am-InGaZnO4, O atom (bonded to 2 Ga and 1 Zn; 3.30 Å from the defect) at an O vacancy holding one H (charge -1; as H on metal; the missing O was bonded to 2 In, 1 Ga and 1 Zn; nearest metals In at 1.6 Å, In at 2.0 Å, Zn at 2.2 Å, Ga at 3.3 Å and Ga at 3.4 Å)
functional: r2SCAN meta-GGA
remark: such values missed their lab check; a learned potential made the glass; metals trap two of the electrons, and in HSE06 such forms are almost never as stable as charge +1
quadrupole coupling C_Q of ¹⁷O: 5.50 MHz
field-gradient asymmetry η: 0.39